Compound & Symmetry & System & Method & Remark & Result \\
\hline
TaNbWMo3 & Pm & - & PBEsol & doubtful: it relaxed to a cell whose proportions differ from the given one's by over 8% & bulk elastic modulus 260 GPa \\
Y2La2O4TeSe & Amm2 & (001) biaxial strain, ε = +2% & HSE06 & - & calculated lowest direct bandgap 2.887 eV \\